With rev-vdW-DF2//r2SCAN+rVV10, we obtain for Si(100)-(2×1), with one H on each dimer atom, after replacing 5.1 H per nm² by F (1.18 nm² cell) (remark: r2SCAN+rVV10 missed its lab check on level shifts) a ΔV_vac relative to the unmodified surface, referenced to the bulk-like potential in the slab interior of 1.15 eV.